First-principles data

At the PBE+D3(BJ) level, Re₂WMoTe₈ (space group #6) shows an electronic DOS in a window of about ±0.4 eV centered on the Fermi energy of 0.406 states/eV per atom.
At the DFT (PBE) level, SrAu₂ (space group #191) ((0001) plane strained biaxially by -1%) shows a strain perpendicular to the (0001) plane of 1.361 %.